Simulation summary

CuAlO2 (Pna21); HSE06; net spin moment: 0.00 μB per atom
NiCuZnGa (F-43m); r²SCAN; net spin moment: 0.00 μB per atom
Zn13AlO14 (P3); r²SCAN; net spin moment: 0.00 μB per atom
Sc2Zr3N4 (P-3m1); r²SCAN (remark: the magnetic order is undecided); net spin moment: 0.05 μB per atom
GaMoO2 (P2/c); r²SCAN; net spin moment: 0.00 μB per atom
Bi2Sc6N3S2 (P-3m1); r²SCAN; net spin moment: 0.00 μB per atom
Sr3PtTi2O9 (C2/m); r²SCAN; net spin moment: 0.00 μB per atom
K5SnO3 (C2/m); r2SCAN+rVV10; net spin moment: 0.00 μB per atom